Computed values

r2SCAN ΔSCF on HSE06 geometries run on SiO2 on Si(001) (model 3), Si atom (bonded to 4 Si at 2.35 to 2.36 Å; 8.8 Å into the Si from the interface) in a stack (remark: atoms' shifts narrowly missed their lab check; one small model of the interface; the frozen core made Si's shifts 12% too large in test molecules) finished: Si 2p CLS vs. mean BE inside the Si = -0.01 eV